Calculated properties

| formula | symmetry | system | functional | remark | result |
|---|---|---|---|---|---|
| SnGe2SiSe8 | #81 | -0.5% biaxial strain in the (100) plane | PBEsol | - | E_strain 0.242 meV atom⁻¹; mean in-plane stress σ_∥ (positive = tensile) -0.245 GPa |
| AuCl3 | P21/c | +2.25% biaxial strain in the (001) plane | PET-MAD-S 1.6+D3(BJ) (machine-learned potential) | - | E_strain 1.201 meV atom⁻¹; mean in-plane stress σ_∥ (positive = tensile) 0.297 GPa |
| Ba2LuWO6 | P4/mmm | -2% uniaxial strain along [100] | MACE-MPA-0 (machine-learned potential) | - | E_strain 4.114 meV atom⁻¹; uniaxial stress (tension positive) -4.493 GPa |
| Ir5Sc4Y | #123 | +2.4% biaxial strain in the (001) plane, other dimensions held | PBEsol | doubtful: the k-mesh, or the interpolation on it, may be too coarse | E_strain 22.30 meV atom⁻¹; mean in-plane stress σ_∥ (positive = tensile) 8.483 GPa |
| Ca3SiO | #74 | -1% uniaxial strain along [100] | r²SCAN | - | E_strain 0.925 meV atom⁻¹; uniaxial stress (tension positive) -1.306 GPa |
| TaAs | #109 | +2% uniaxial strain along [100], other dimensions held | PBEsol | - | E_strain 6.116 meV atom⁻¹; uniaxial stress (tension positive) 5.604 GPa |
| PdNiCo10Mn8 | #139 | +2.4% biaxial strain in the (001) plane | PET-OMat-S (machine-learned potential) | - | E_strain 8.517 meV atom⁻¹; mean in-plane stress σ_∥ (positive = tensile) 4.541 GPa |
| tetragonal WO3 | P4/ncc | +1.5% uniaxial strain along [001] | vdW-DF3-opt1 | - | E_strain 1.359 meV atom⁻¹; uniaxial stress (tension positive) 2.528 GPa |
| Ag2ClI | #156 | +1.5% uniaxial strain along [11-20], other dimensions held | GFN1-xTB (tight binding) | - | E_strain 1.111 meV atom⁻¹; uniaxial stress (tension positive) 0.734 GPa |
| ReUB3 | #194 | +1.6% uniaxial strain along [11-20] | HSE06 | - | E_strain 5.001 meV atom⁻¹; uniaxial stress (tension positive) 8.712 GPa |
| BaRh3Sn2 | P6/mmm | -1% biaxial strain in the (11-20) plane | HSE06 | doubtful | E_strain 3.188 meV atom⁻¹ |
| TiCr2 | Fd-3m | -1.2% uniaxial strain along [111] | r²SCAN | - | E_strain 1.357 meV atom⁻¹; uniaxial stress (tension positive) -2.615 GPa |
| α-As2Te3 | - | +3% uniaxial strain along [001] | PET-MAD-S 1.6+D3(BJ) (machine-learned potential) | - | E_strain 1.935 meV atom⁻¹; uniaxial stress (tension positive) 0.696 GPa |
| Sb4S3 | #166 | +1% biaxial strain in the (0001) plane | rev-vdW-DF2 | - | E_strain 1.372 meV atom⁻¹; mean in-plane stress σ_∥ (positive = tensile) 0.845 GPa |
| NiRh5Ir4 | #123 | -1% uniaxial strain along [001] | MACE-MPA-0 (machine-learned potential) | - | E_strain 1.397 meV atom⁻¹; uniaxial stress (tension positive) -3.226 GPa |
| Sc5RbTe4Se4 | #8 | +3.6% biaxial strain in the (001) plane, other dimensions held | PBEsol | - | E_strain 18.10 meV atom⁻¹; mean in-plane stress σ_∥ (positive = tensile) 2.759 GPa |
| SC16 GaAs | Pa-3 | -4.5% uniaxial strain along [111] | rSCAN | - | E_strain 17.33 meV atom⁻¹; uniaxial stress (tension positive) -5.826 GPa |
| In3Pt2 | #164 | -4.5% uniaxial strain along [0001] | PET-OMAD-S (machine-learned potential) | - | E_strain 24.40 meV atom⁻¹; uniaxial stress (tension positive) -9.726 GPa |
| In2Al5GaTe4S4 | Cm | +3.6% biaxial strain in the (100) plane | rVV10 | - | E_strain 16.14 meV atom⁻¹; mean in-plane stress σ_∥ (positive = tensile) 2.381 GPa |
| PdSe2 | #205 | +1.8% shear strain between [110] and [001] | PET-OMat-S (machine-learned potential) | - | E_strain 0.340 meV atom⁻¹; shearing stress (τ) 0.317 GPa |
| Sr3AsClBr2 | P4/mmm | +1% biaxial strain in the (001) plane, other dimensions held | MACE-MPA-0 (machine-learned potential) | - | E_strain 1.789 meV atom⁻¹; mean in-plane stress σ_∥ (positive = tensile) 0.799 GPa |
| W2S3Se | #160 | -2.4% biaxial strain in the (0001) plane | PET-MAD-S 1.6+D3(BJ) (machine-learned potential) | - | E_strain 20.27 meV atom⁻¹; mean in-plane stress σ_∥ (positive = tensile) -7.436 GPa |
| post-perovskite PtCaO3 | - | +0.75% shear strain between [100] and [010] | r²SCAN | - | E_strain 0.186 meV atom⁻¹; shearing stress (τ) 0.706 GPa |
| ZrHf3O8 | #121 | -2% biaxial strain in the (001) plane | PET-OMAD-S (machine-learned potential) | - | E_strain 15.95 meV atom⁻¹; mean in-plane stress σ_∥ (positive = tensile) -12.16 GPa |